Calculated properties

Within DFT (PBEsol), Y2Cr2C3 (C2/m) is found to have a density of states within about 0.2 eV of the Fermi level of 0.651 states/eV per atom, a shear modulus (Hill average) of 71.07 GPa, a Young's modulus (Hill average) of 186.9 GPa, a Poisson's ratio (Hill average) of 0.315, a longitudinal speed of sound in a polycrystal of 6.751 km/s and a transverse speed of sound in a polycrystal of 3.510 km/s.

Within MACE-MPA-0 (machine-learned potential), CuPd2Sn (P4/mmm) (lattice fixed to that of Pd2AgSn) is found to have a lowest optical phonon at the zone centre (negative if imaginary) of 45.92 cm⁻¹.

Hg3Zn2S5 (R3m) was studied in optPBE-vdW, where its calculated band gap equals 0.0 eV.

Within r2SCAN meta-GGA, MnP-type ZrTe (Pnma) (+4.5% shear strain between [010] and [001]) is found to have a mean distance to the nearest neighbour of 2.886 Å, a shortest distance from Zr to its first shell of neighbours of 2.886 Å and a longest distance from Zr to its first shell of neighbours of 3.327 Å.

NbS2 (I41/a) was studied in r2SCAN meta-GGA, where its volume equals 21 Å³/atom.

Within PET-OMat-S (machine-learned potential), Al3GaNb4Ru4Ti4 (P-43m) is found to have a lowest optical phonon at the zone centre (negative if imaginary) of 99.84 cm⁻¹.

Within WC, Fe2Co3Ge (P-3m1) is found to have a density of states within about 0.2 eV of the Fermi level of 0.853 states/eV per atom, a spin polarisation near the Fermi level of -58.44 % and a largest spin moment on one atom of 2.761 μB.

Cd2HgMgTe4 (P3m1) was studied in HSE06 hybrid DFT, where its calculated smallest direct gap equals 1.190 eV, its shear modulus (Hill average) equals 14.29 GPa, its Young's modulus (Hill average) equals 38.22 GPa, its elastic constant C11 equals 59.80 GPa, its elastic constant C12 equals 32.18 GPa and its elastic constant C13 equals 25.29 GPa.